DFT (r2SCAN) run on Cd₄ZnS₄Se in Imm2, No. 44, (010) slab, 6.1 Å thick film finished: EA = 3.94 eV
DFT (PBEsol) run on LaRh₂P₂ in Cmme, No. 67, Hf_La, 1 out of 6 finished: density of states within about 0.4 eV of the Fermi energy = 0.490 states/eV per atom
DFT (r2SCAN) run on ScPtCu in I4mm, (100) surface, 5.0 Å film (remark: doubtful) finished: density of states within about 0.2 eV of the Fermi energy = 0.764 states/eV per atom
MACE-MPA-0 (machine-learned potential) run on CsK3V4N8 in P-4m2 (remark: doubtful: the cell and its end members may not have kept one structure) finished: mixing energy relative to CsVN₂ and KVN₂ in the Fd-3m structure = 3.019 meV/atom
DFT (r2SCAN) run on cotunnite HfO₂ in Pnma, No. 62, Ag_Hf, with 12.5% silver finished: unit cell dimension a = 5.611 Å, b = 3.328 Å, unit-cell parameter c = 6.461 Å, ⟨dNN⟩ (dopant site, 9-fold coordination) = 2.395 Å, relative variation of the volume per atom = 1.494 %
DFT (PBEsol) run on ordered InP₀.₂As₀.₈ in I4/mmm, No. 139, (100) slab, 4.0 Å thick film finished: surface formation energy = 0.52 J/m2
DFT (r2SCAN) run on MgGa2 in P63/mmc, (0001) surface, 3.4 Å film finished: electron work function = 4.27 eV
DFT (r2SCAN) run on Pd₂O₃ in Cmmm, No. 65 finished: unit cell dimension a = 7.364 Å, b = 10.07 Å, unit-cell parameter c = 3.073 Å
vdW-DF-cx run on Tl₅Te₂Br in I4/mcm, No. 140, neutral Te_Br, 32-atom simulation cell, with respect to the elemental phases (remark: doubtful: it includes the strain energy of another functional's geometry) finished: formation energy = 1.76 eV
DFT (r2SCAN) run on NaCuMnSe₂ in Cm, No. 8, neutral V_Mn, 30-atom simulation cell, with respect to the elemental phases (remark: doubtful: it includes the strain energy of another functional's geometry) finished: formation energy = 1.65 eV
OFR2 run on Ti₇BiGa₄N₄ in P-3m1, No. 164, far configuration (remark: doubtful: it includes the strain energy of another functional's geometry) finished: energy of the pair relative to the two isolated defects = -0.005 eV
DFT (r2SCAN) run on Ce₂N₂Se in P-3m1, No. 164, (11-20) slab, 7.8 Å thick film finished: ionization energy = 4.42 eV